Sc2RuAu in P4/mmm by r²SCAN => imaginary part of the interband dielectric function at 3 eV 12, imaginary part of the interband dielectric function at 5 eV 9.9
SnCuY in #62 by HSE06 => calculated band gap E$_{g}$ 0.00 eV
C12H12Cl4N2Pd in P-1 by r2SCAN+SOC => spin splitting of the valence band 0.00 meV, valence-band spin-splitting coefficient α 0.00 eV Å, conduction-band spin splitting 0.00 meV, coefficient α of the linear-in-k spin splitting in the conduction band 0.00 eV Å
Cu2Au5Si in Cmcm by r²SCAN => D(E$_{F}$) 0.25 per eV per atom
GaCoLa$_{4}$ in #15 by r²SCAN => product of resistivity and electron mean free path along the least favourable axis 36.7 ×10⁻¹⁶ Ω m², current spin polarisation P 29 %
LaRhAu2 in C2/c by r²SCAN => product of resistivity and electron mean free path along the least favourable axis 29.3 ×10⁻¹⁶ Ω m²
Ca$_{3}$Cs$_{2}$Cl$_{8}$ in #12 by r2SCAN+rVV10 => number of electrons in occupied 5p states per Cs atom 6.0, normalized first moment of the occupied Cs 5p projected density of states about the VBM -5.69 eV, number of electrons in occupied 3p states per Cl atom 5.8, normalized first moment of the occupied Cl 3p projected density of states about the VBM -0.88 eV
Al$_{2}$NbSc in #123 by r²SCAN => Nb–Al nearest-neighbor distance 2.92 Å, Sc–Al nearest-neighbor distance 2.92 Å
C16H12N2O2 in P-1 by r2SCAN+rVV10 => stiffness matrix element C$_{45}$ -3.2 GPa, stiffness matrix element C$_{46}$ 1.4 GPa, stiffness matrix element C$_{56}$ -4.0 GPa
SnLa$_{2}$Sb$_{4}$ in #115 by r2SCAN+rVV10 => atomic volume 31.6 Å³ per atom
Ga$_{2}$MgCa$_{4}$ in #166 by r²SCAN => average partial charge on calcium by Bader partitioning 1.25 e, average partial charge on magnesium by Bader partitioning 0.33 e, average partial charge on gallium by Bader partitioning -2.67 e
C8H20N22O6 in P-1 by HSE06 => calculated band gap E$_{g}$ 4.02 eV